Computed values

MS2 predicts that N(O) in alpha-Ga2O3 in R-3c (16.7% N) has a net spin magnetic moment per cell of 1 Bohr magnetons and a maximum atom-resolved spin moment of 0.285 Bohr magnetons.